Simulation summary

Q: What does EAM (force field) give for Ni₂FeCo (P4mm) (under uniaxial strain of +1% in the [001] direction)?
A: The cell volume per atom is 11.1 Å3/atom.